crystal & space group & system & functional & remark & work function change relative to the clean surface [eV] \\
\hline
Cu & Fm$\bar{3}$m, cubic & aluminum as a solute on the (111) face, unreconstructed, with the B step (close-packed, with a triangular microfacet), on the vicinal (332) surface with terraces 11.7 Å wide, one Al per 7.6 Å of step, with Al in place of a step-edge Cu atom & PBEsol & converged only to about 0.04 eV & 0.04 \\